First-principles data

* BiIn2LaTe4 (P2/m), (001) biaxial strain, ε = +1.2%: SevenNet-l3i5 (machine-learned potential) lowest optical-branch frequency at the BZ center (negative for an imaginary mode) 24.89 cm-1
* AuIrPdTi (I-4m2), constrained to the TiPdNiAu lattice: r2SCAN mean nearest-neighbour (NN) spacing 2.728 Å, mean Ir-site bond distance (CN = 12) 2.728 Å